Simulation summary

Ga2AlP3 [I-4m2, no. 119], -2.4% biaxial strain in the (001) plane, other dimensions held by PET-MAD-S 1.6 (machine-learned potential) => lowest ω_opt(Γ) (< 0 if imaginary) 97.56 cm^-1